## amorphous SiO2 with 4.1 OH per nm², reaction C4H10O3P* + H* → BuPO3H2 at a full inhibitor layer of butylphosphonic acid (bound by BuPO3H2 + OH* → PC4H10O3* + H2O; 3.4 per nm²), 1.45 nm² cell
transition-state theory on ωB97M-V//r2SCAN+rVV10 results
remark: r2SCAN+rVV10 missed its lab check on layers' densities and losses; one patch of a glass that a learned potential made; other bonds change too; the loss may only thin the layer; the slab has a lower form
log10 of the net rate per site in s⁻¹ at 150 °C, ignoring competing reactions: -23.3
log10 of the net rate per site in s⁻¹ at 250 °C, ignoring competing reactions: -14.8
log10 of the net rate per site in s⁻¹ at 350 °C, ignoring competing reactions: -9.1
log10 of the net rate per site in s⁻¹ at 450 °C, ignoring competing reactions: -4.9

## non-crystalline Si3N4 with 4.3 surface NH2 and 4.3 surface NH per square nanometer, reaction N-H* + Ru(EtCp)(dmpd) → N-Ru(EtCp)* + Hdmpd (Ru(EtCp)(dmpd) = (2,4-dimethylpentadienyl)(ethylcyclopentadienyl)ruthenium) at a full inhibitor layer of acetylacetone (enol) (bound by Hacac + NH2* → C5H7O2* + NH3; 3.4 per nm²), at a gas pressure of 10 Pa, in a 1.16 nm² simulation cell
transition-state theory on HSE06-D3(BJ)//r2SCAN+rVV10 results
remark: not checked against measurements; from a constrained structure, not a true saddle; its edge-sharing tetrahedra may be unusually reactive; one patch of a glass that a learned potential made; other bonds change too; the final products' energy is unknown; the slab has a lower form; with estimated vibrations
log10 of the net rate per site in s⁻¹ at 150 °C, ignoring competing reactions: -70.1
log10 of the net rate per site in s⁻¹ at 250 °C, ignoring competing reactions: -56.8
log10 of the net rate per site in s⁻¹ at 350 °C, ignoring competing reactions: -47.8